* Ar at the Σ13 (510)[001] symmetric tilt grain boundary in bcc Mo, substituting on the most open Mo site, one solute atom per 0.76 nm²: r2SCAN (remark: this method missed its lab check) segregation energy ΔE_seg from a bulk Mo substitutional site (negative if bound) -2.28 eV